Computed values

Compound & Symmetry & Functional & Result \\
\hline
Cs$_2$AgCl$_4$ & I4/mmm & vdW-DF3-opt2 & density 3.90 g/cm³; decomposition energy (negative if stable) 19 meV atom⁻¹; DOS(E$_F$) 0.45 per eV per atom \\
WBeB & I4$_1$md & GGA-PBEsol & enthalpy of formation -0.28 eV atom⁻¹ \\
KAuBr$_3$ & C2/m & r²SCAN+rVV10 & enthalpy of formation -0.93 eV atom⁻¹ \\
Li$_2$BaMg$_2$Ge$_2$ & R$\bar{3}$m & r²SCAN & highest Γ-point phonon frequency without LO–TO splitting 385 cm-1; lowest optical phonon frequency 63 cm-1; frequency ω for in-phase motion of barium and its periodic copies 70 cm-1 \\